PBEsol+SOC run on AlHfNbO₆ (space group P4₂nm, #102), N_O center (site 1 of 3), dopant: N, 8.33% finished: theoretical gap between filled and empty levels = 0.754 eV
Hartree-Fock run on PbBi3Fe3TiO12 (space group P1), neutral O vacancy (site 6 of 12), 40-atom cell (remark: not the ground state) finished: theoretical gap between filled and empty levels = 8.793 eV
SCAN+rVV10 run on Ca₃As₂P (space group P6̄2m, #189) finished: theoretical gap between filled and empty levels = 0.126 eV
HISS run on H₃Fe₂O₃Cl (space group R3̄m, #166), Co_Fe center (4-fold site), sublattice concentration 1/8 finished: theoretical gap between filled and empty levels = 4.328 eV, net spin moment of the cell = 31 μB, largest spin moment on one atom = 3.632 μB
PBEsol run on HfPdSi (space group Pnma, #62), Sc_Hf center, sublattice concentration 1/8 finished: theoretical gap between filled and empty levels = 0.000 eV
r2SCAN run on Hg₄Zn₂Se₃Te₃ (space group P3m1, #156), Cd_Zn center (next to 4 Se), sublattice concentration 1/6 finished: theoretical gap between filled and empty levels = 0.000 eV
MS0 run on stannite Cu2ZnGeSe4 (space group I-42m) finished: theoretical gap between filled and empty levels = 0.027 eV
HSE06 run on CZTS (space group Pmn2₁, #31), Nb_Sn center, sublattice concentration 1/4 finished: theoretical gap between filled and empty levels = 1.058 eV, net spin moment of the cell = 1 μB, largest spin moment on one atom = 0.675 μB
HSE06 run on CdHg₂Te₃ (space group Pm, #6), Ga_Hg center (site 3 of 4), sublattice concentration 1/8 finished: theoretical gap between filled and empty levels = 0.000 eV
HISS run on In₈P₃As₄Sb (space group R3m, #160), v_P (q = 0) center (site 1 of 3), 48-site supercell finished: theoretical gap between filled and empty levels = 0.000 eV
r2SCAN run on Sn2Ge2SeTe3 (space group R3m), neutral Se-on-Sn antisite (3-fold site), 32-atom cell finished: theoretical gap between filled and empty levels = 0.000 eV
HSE06 run on Ga₇P₂As₂Sb₃ (space group Cm, #8) finished: theoretical gap between filled and empty levels = 0.145 eV